Computed values

- α-cristobalite SiO2(101) with 4.9 single silanols per nm², band of the skeletal bend at N bonded to two C and Sn (mixed with the Sn-N stretch of N bonded to two C and Sn; skeletal bend at Sn bonded to three N and O; one mode per cell) at the reacting site after the step O-SiMe3* + Sn(NMe2)4 → O-Sn(NMe2)3* + SiMe3(NMe2) (earlier: SiMe3(NMe2) binds at O-H and loses NMe2 as HNMe2), 1.6 nm² cell: r²SCAN+rVV10 (remark: such values missed their lab check in r2SCAN+rVV10; the product may have lower forms) harmonic wavenumber 320 cm-1, harmonic wavenumber with D in place of H 284 cm-1
- a-HfO2 terminated by OH at an areal density of 6.7 nm⁻², band of the antisymmetric Hf-O stretch of OH bonded to two Hf (mixed with the bend of OH bonded to two Hf; symmetric Hf-O stretch of OH bonded to two Hf; 2 modes per cell) at the reacting site after the step O-H* + O-HfCl3* → (O)2HfCl2* + HCl (earlier: HfCl4 binds at O-H and loses Cl as HCl), 1.2 nm² cell: r²SCAN+rVV10 (remark: such values missed their lab check in r2SCAN+rVV10; one small patch, and a learned potential made the glass; the product may have lower forms; less sure, as it couples to atoms that were held) harmonic wavenumber (intensity-weighted mean) 517 cm-1
- amorphous InGaZnO4 with 6.9 OH per nm², band of the symmetric C-H stretch of CH3 bonded to Sn (2 modes per cell) at the reacting site after the step O-SnMe3* + H2O → O-SnMe2(OH)* + CH4 (earlier: SnMe4 binds at O-H and loses Me as CH4), 1.2 nm² cell: rev-vdW-DF2 (remark: such values missed their lab check in r2SCAN+rVV10; one small patch, and a learned potential made the glass; the product may have lower forms) harmonic wavenumber (intensity-weighted mean) 2947 cm-1
- p(2×2)-O on Ru(0001) at a quarter monolayer in hcp hollows, band of the C-C stretch of CH bonded to two C and Ru (the 3rd highest in wavenumber of 3 such; 3 modes per cell) at the reacting site after the step RuCp2 → C10H9Ru* + H* (RuCp2 dissociates at a C-H bond of a ring), 1.0 nm² cell: GGA-PBEsol (remark: such values missed their lab check in r2SCAN+rVV10; the product may have lower forms) harmonic wavenumber (intensity-weighted mean) 1095 cm-1
- β-Si3N4(10-10) (NH2: 4.5 nm⁻², NH: 4.5 nm⁻²), band of the antisymmetric N-H stretch of hydrogen-bonded NH2 bonded to Si (6 modes per cell) at the reacting site before the step N-H* + HfCl4 → N-HfCl3* + HCl, 1.3 nm² cell: rev-vdW-DF2 (remark: such values missed their lab check in r2SCAN+rVV10) harmonic wavenumber (intensity-weighted mean) 3419 cm-1